Formula	Case	Method	Remark	Result
gaseous N(OH)	name: hydroxonitrogen	binary-encounter-Bethe (BEB) theory on Hartree-Fock orbitals with an ωB97M-V threshold	not checked against measurements	σ_max (total electron-impact ionization) 3.30 Å²; electron energy at the ionization cross section maximum 98 eV
hydroxylated α-cristobalite SiO2(101) (single silanols, 4.9 OH/nm²)	band of the Hf-O stretch of OH bonded to Hf (one mode per cell) at the reacting site after the step O-HfCl3* + H2O → O-HfCl2(OH)* + HCl (earlier: HfCl4 binds at O-H and loses Cl as HCl), 1.6 nm² cell	DFT (PBEsol)	not checked against measurements; the product may have lower forms; less sure, as it couples to atoms that were held	infrared band strength per cell for out-of-plane polarisation 0.0 km/mol
2H-WS2:V (P63/mmc, [V] = 3.7×10²⁰ cm⁻³, 2% of W sites)	bulk layered crystal, periodic array of neutral dopants, at the undoped r2SCAN+rVV10 lattice, site symmetry -6m2	r²SCAN+rVV10	not checked against measurements	mean nearest-neighbour distance of vanadium 2.358 angstrom; displacement Δr of V relative to the host lattice site 0.00 angstrom; mean bond distance between the atom to be replaced and its first neighbours in the perfect host crystal 2.409 angstrom
an isolated pair of neutral Co and Zn atoms	lowest electronic state found, spin-unrestricted	scalar-relativistic r²SCAN	-	⟨S²⟩ at 0.6 Å 0.76; ⟨S²⟩ at 0.7 Å 0.76; ⟨S²⟩ at 0.8 Å 1.78; ⟨S²⟩ at 0.9 Å 1.54; ⟨S²⟩ at 1 Å 0.88; ⟨S²⟩ at 1.1 Å 0.78
oxygen interstitial (O_i) in a-In-Ga-Zn-O with In:Ga:Zn = 3:1:1	mean over sites	r2SCAN meta-GGA	a learned potential made the glass; not checked against measurements, and a related check on crystals missed	(0/-2) CTL above the VBM 0.67 eV
clean copper (111) surface	inhibitor layer of phenylphosphonic acid (bound by PhPO3H2 → PC6H6O3* + ½ H2), 1.48 nm² cell, 0.7 molecules per nm²	r²SCAN+rVV10	-	mean d_O-Cu at the adsorbate-surface interface 1.99 angstrom; mean Bader charge of the largest adsorbed fragment of a molecule -0.67 e; supercell dipole moment change from the uninhibited surface, positive when the positive end points to the vacuum 0.50 e Å
free-standing (100) slab of polar orthorhombic (Pca21) ZrO2 with 8 cation layers	polar axis c, in-plane lattice relaxed, with areas as cut, bare	PBEsol on r²SCAN+rVV10 geometries	not checked against measurements	ΔE_bulk of the parent phase relative to the m-phase (P21/c) 52.3 meV per cation
GaAs	antisite As on the Ga sublattice, net spin 1 μB at charge +1 and 0 μB at charge 0	HSE06 hybrid DFT	this level is far from its measurements; such energies were too low in their lab check	vertical emission energy for radiative capture of an electron by the defect in charge state +1 0.38 eV; vertical defect-to-conduction-band transition energy, initial charge 0 0.62 eV; classical (Franck-Condon) emission energy for radiative hole capture at charge 0 0.72 eV; vertical photoionization energy for hole emission from charge state +1 0.96 eV
rutile TiO2 supercell (8 formula units) containing 1 oxygen vacancy and 2 Y substituting for Ti	lowest arrangement found, (110) film at 0% biaxial strain, space group Imm2, the ideal rutile cell's axes a ≤ b, single domain at 0 K and fixed strain	DFT (PBEsol)	the same calculation in r2SCAN+rVV10 missed its lab check; for one orientation of the dopants; undoped rutile TiO2 comes out much too soft	orientationally averaged static dielectric constant 35.3; zero-frequency dielectric constant for E ⊥ film plane 14.1; a-axis static dielectric constant 30.3; ε_b(0) 30.3; static permittivity parallel to the c axis 45.4
the reaction MoO(CH3)Cl2* → MoO(CH3)Cl* + Cl* on Mo(110)	-	rev-vdW-DF2	this method missed its lab check; a bond is so stretched that an adsorbate may be little more than its pieces	E_a from the adsorbed reactant 0.16 eV
polar orthorhombic (Pca21) HfO2 with Al on 6.25% of the cation sites and Nb on 6.25% of the cation sites	stress-free, one quasi-random Hf28Al2Nb2O64 cell, uniform polarization reversal with the polar and spacer layers swapping roles	r2SCAN meta-GGA	the same calculation in r2SCAN+rVV10 missed its lab check; real films switch at far lower fields	intrinsic coercive field for forward switching, from the steepest slope of the energy path 14.7 MV/cm; ideal coercive field from the steepest point of the switching energy profile, backward 15.3 MV/cm
amorphous 1:1:4 indium-gallium-zinc oxide	O atom (bonded to 1 In, 1 Ga and 1 Zn at 1.83 to 2.18 Å), defect-free, quenched sample 2	r²SCAN with semicore states	such values missed their lab check; a learned potential made the glass	C_Q(¹⁷O) 5.17 MHz
Ir deposition on the (111) face of Ir via thermal ALD half-cycles of Ir(acac)3 and N2O	doses: 10 Pa for 2 s then 100 Pa for 10 s, with 5 s purges, acac: acetylacetonate	a mean-field microkinetic model on rev-vdW-DF2 (worse than guessing on published processes)	this model missed its lab check; the model has no sink for the precursor's carbon, so any that stays limits growth; self-limited growth, with solid C favoured	net growth per cycle (GPC) of Ir at 200 °C 0.68 atoms/nm²
gaseous Si(CH3)3(N(CH2)(CH3))	-	ωB97M-V//ωB97X-D3(BJ)	-	2S + 1 of the lowest-energy spin state 2
two-atom system of uncharged N and Xe in free space	lowest electronic state found, relative to the separate atoms	scalar-relativistic MP2	not checked against measurements	interatomic potential energy U(r) at r = 0.5 Å 790.7 eV; interatomic potential energy U(r) at r = 0.6 Å 453.5 eV; interatomic potential energy U(r) at r = 0.7 Å 277.0 eV; interatomic potential energy U(r) at r = 0.8 Å 177.6 eV; interatomic potential energy U(r) at r = 0.9 Å 116.3 eV; interatomic potential energy U(r) at r = 1 Å 74.35 eV
third intermediate in the aqueous cleavage of the Si-O bond of SiF3-OAs(OH)2 (a cluster model of arsenic-doped oxide) by acid hydrolysis with H3O⁺	3 further explicit waters, etchant at 1 mol/L, associative path; at this point: adduct	ωB97M-V/SMD//B3LYP-D4	-	Si–O(leaving group) Wiberg bond index 0.46; IAO partial charge of the central Si 2.03 e; IAO charge on the leaving O -0.79 e
antifluorite Ir2P	r2SCAN structure	HSE06 hybrid DFT	the lattice has imaginary phonons at 295 K in one or more functionals	mean Fermi velocity v_F 13.4 ×10⁵ m/s
ScF3(100) at its fivefold site	ligand transfer F* + AlCl(CH3)2 → CH3* + AlFCl(CH3), which hands CH3 to a top Sc atom (originally bonded to 5 F), 1.62 nm² cell	transition-state theory on RPBE//r²SCAN+rVV10	r2SCAN+rVV10 missed its lab check on barriers; a higher saddle may lie on the way; a lower path may exist; the barrier may be largely the molecule's release from another site; the products lie above the transition state	log10 of the unimolecular rate constant in s⁻¹ at 150 °C, adsorbed state to transition state -0.2; log10 of the unimolecular rate constant in s⁻¹ at 250 °C, adsorbed state to transition state 2.0; log10 of the unimolecular rate constant in s⁻¹ at 350 °C, adsorbed state to transition state 3.5
the gas-phase dissociation CH2NHMe → CH3NHCH + H	parent molecule: methylaminomethyl radical	r²SCAN-D4//ωB97X-D3(BJ)	not checked against measurements	bond dissociation energy (BDE) at 0 K 3.20 eV
Ru(0001), with a quarter layer of O in hcp hollows (2×2)	Cl atom (bonded to Si; one of 3 alike) of intact adsorbed Si2Cl6, coverage 0.99 per nm²	r²SCAN+rVV10	at best metastable, as a reacted form is lower	interatomic distance between bonded Cl and Si atoms 2.04 angstrom; z coordinate relative to the highest non-hydrogen atom of the slab without adsorbate 3.5 angstrom
elementary step RhF6* + Zn* → RhF5* + ZnF* on Rh(111)	-	optB88-vdW//rev-vdW-DF2	this method puts whole depositions too far uphill	ΔE_rxn (species adsorbed separately) -1.73 eV
gas-phase transition state leading from CH3C(O)OH and cyclic OSiH2OSiH2OSiH2 to CH3C(O)OSiH2OSiH2OSiH2OH	singlet path; second reactant: a molecular model of a siloxane ring of three Si; surface modeled: silica	ωB97X-D3(BJ)	-	magnitude of the imaginary wavenumber 134 1/cm; net charge of the first reactant fragment from Hirshfeld population analysis 0.03 e
aqueous-phase acid hydrolysis by H3O⁺ of the Si–O linkage in tin silicate modeled as the cluster Si(OH)3-OSn(OH)3	3 further explicit waters, etchant at 1 mol/L, associative path	LC-ωPBE-D3(BJ)/SMD//B3LYP-D4	this method missed its lab check; includes the metal's uptake of water; the metal may hold too few waters; forms with a further bridge, which can be much lower, were left out	Gibbs free energy of the reactant complex relative to the separated reactants at 25 °C -38.2 kJ/mol; G_rel of the 1st TS (forming Si–O bond, 25 °C, zero at separated reactants) 22.2 kJ/mol; Gibbs free energy of the first intermediate (adduct) relative to the separated reactants at 25 °C 19.4 kJ/mol; Gibbs free energy change from the isolated reactants to the second transition state (hydrogen transfer) at 25 °C 21.3 kJ/mol; free energy of intermediate 2 (an adduct) with respect to the isolated reactants at 25 °C 7.1 kJ/mol; relative Gibbs energy of TS3 (Si-O scission, 25 °C, separated reactants = 0) 17.9 kJ/mol
gaseous ZrClI⁻	doublet, anion of: chloroiodozirconium	ωB97X-D3(BJ)	a ground state's spin is unsure	vibrational wavenumber in the harmonic approximation (mode 1 out of 4, lowest first) 40 1/cm; vibrational wavenumber in the harmonic approximation (mode 2 out of 4, lowest first) 40 1/cm; vibrational wavenumber in the harmonic approximation (mode 3 out of 4, lowest first) 185 1/cm; vibrational wavenumber in the harmonic approximation (mode 4 out of 4, lowest first) 340 1/cm
Gd,Sc-codoped polar orthorhombic (Pca2_1) Hf0.5Zr0.5O2 with Gd on 6.25% and Sc on 6.25% of the cation sites and compensating vacancies on 3.12% of the O sites	stress-free, one quasi-random Hf14Zr14Gd2Sc2O62 cell	r²SCAN+rVV10	not checked against measurements; the polar phase is strongly distorted	a 5.216 angstrom; lattice constant b 5.075 angstrom; unit-cell parameter c 5.110 angstrom
free-standing rock-salt (Fm-3m) GaN(100) slab with 8 cation layers	bare	r²SCAN+rVV10	this method missed its lab check	cation interlayer relaxation Δd_1,2 vs. bulk (counted from the surface inward, top and bottom averaged) -2.6 %; cation interlayer relaxation Δd_2,3 vs. bulk (counted from the surface inward, top and bottom averaged) 0.4 %; cation interlayer relaxation Δd_3,4 vs. bulk (counted from the surface inward, top and bottom averaged) -0.2 %; cation interlayer relaxation Δd_4,5 vs. bulk (counted from the surface inward, top and bottom averaged) -0.1 %
Si-Si bond breaking by HO2⁻ in water via the O-O-preserving pathway for silicon modeled as a Si(OH)3-SiH3 cluster	3 further explicit waters, etchant at 1 mol/L, associative path	ωB97M-V/SMD//B3LYP-D4	this method missed its lab check	product complex (PC) electronic energy relative to infinitely separated reactants -155.6 kJ/mol
ligand detachment step Al(N(CH3)3)(a) → Al(a) + N(CH3)3(a) on the Co(0001) slab	-	RPBE//rev-vdW-DF2	-	E_a from the adsorbed reactant 1.02 eV
one Se atom on free-standing monolayer h-BN with a single N vacancy	the relaxed defect's two sides differ, and one is called the upper	r²SCAN+rVV10	r2SCAN+rVV10 missed the one such barrier measured; only between two bound sites, not for getting free; leaving the opening costs more	barrier to pass through the sheet from where it lands (from above) 3.34 eV; barrier to pass through the sheet from where it lands (from below) 3.34 eV
amorphous In-Zn oxide (In:Zn = 1:1)	O atom (bonded to 3 In and 1 Zn; 3.48 Å from the defect) at interstitial H (charge +1; as a hydroxyl; nearest metals Zn at 2.4 Å, Zn at 2.6 Å, In at 2.6 Å, In at 2.8 Å and In at 3.0 Å)	r2SCAN meta-GGA	such values missed their lab check; a learned potential made the glass	C_Q(¹⁷O) 2.38 MHz; electric field gradient asymmetry parameter 0.78
C on B's site beside P on N's site in free-standing monolayer h-BN	-	dielectric-dependent range-separated hybrid r²SCAN	such values missed their lab check	(+1/0) CTL above the VBM 3.62 eV; (+1/0) charge transition level relative to the vacuum level -4.23 eV; (0/-1) CTL above the VBM 6.94 eV; (0/-1) charge transition level relative to the vacuum level -0.91 eV
acid hydrolysis of the Si-O bond in the silicon oxynitride cluster model Si(NHSiH3)2(OH)-OSiH3 by aqueous H3O⁺	3 further explicit waters, etchant at 1 mol/L, an alternative to the lowest path found, associative path	LC-ωPBE-D3(BJ)/SMD//B3LYP-D4	this method missed its lab check	maximum Gibbs energy rise from the reactants or any minimum to a later transition state at 25 °C 72.4 kJ/mol